A complex of barium on the hafnium site and titanium on the hafnium site in monoclinic HfO2 (P2_1/c) (charge -3, spin 1/2, about C1 symmetry, nucleus: Ba with 8 O at 2.39 to 3.37 Å, part of the defect, 3.64 Å from the atom with the most spin) was studied in DD-PBE0 on HSE06 geometries (remark: the isotropic part lacks core polarization), where its isotropic ¹³⁷Ba hyperfine coupling a equals -1.92 MHz and its anisotropic ¹³⁷Ba hyperfine parameter b (A∥ = a + 2b) equals -0.40 MHz.